Calculated properties

Au_Ir substitutional defect in amorphous Ir45Ta55, avg. over sites by r2SCAN (remark: not checked against measurements; a learned potential made the glass; only 2 sites gave a value; sites were chosen for an easy hop of the host's atom) => energy gained on bringing an Ir vacancy from far away to a neighbouring site 0.14 eV, vacancy exchange barrier with a neighboring Ir vacancy 0.80 eV